Pb$_3$Ge$_2$Si (space group Imm2); GGA-PBEsol (remark: without LO-TO splitting); highest phonon wavenumber at q = 0 (without LO–TO splitting): 349 1/cm
SnInMg$_6$ (space group P4/mmm); GGA-PBEsol; room-temperature resistivity: 8 μΩ cm